DFT results

gas-phase dissociation 1-C4H8 → C2H5 + C2H3, parent molecule: 1-butene by r2SCAN-D4//ωB97X-D3(BJ) (remark: not checked against measurements) => BDE at 0 K 3.85 eV
monoclinic hafnium(IV) oxide (P21/c), complex of H at an interstitial site and Sn incorporated on the Hf sublattice, charge +1, C1 symmetry, atom: the defect's H, with 1 O and 1 Hf as neighbours by r2SCAN => ∠O–H–Hf 67 degrees, d(H···O) to the closest acceptor that O–H points towards 1.98 angstrom, D···A distance (O–H···O, nearest acceptor faced by the bond) 2.63 angstrom, O-H···O angle to the nearest acceptor that the O-H bond points toward 122 degrees
polar o-Hf0.5Zr0.5O2 with 6.25% of the cations replaced by Sm and 1.56% of the O sites left vacant as compensation, stress-free, one quasi-random Hf15Zr15Sm2O63 cell by r2SCAN+rVV10 => average Born effective charge of Sm 4.10 e, average Born effective charge of Hf 5.22 e, average Born effective charge of Zr 5.29 e, average Born effective charge of O -2.63 e
the gas-phase reaction CH2CHNH2 → CH2CH + NH2 by a collision-limit estimate on ωB97M-V//PBE0-D3(BJ) with Lindemann falloff (remark: not checked against measurements) => log10 of the upper limit to the rate constant in s⁻¹ at 300 °C in 100 Pa of N2 -21.2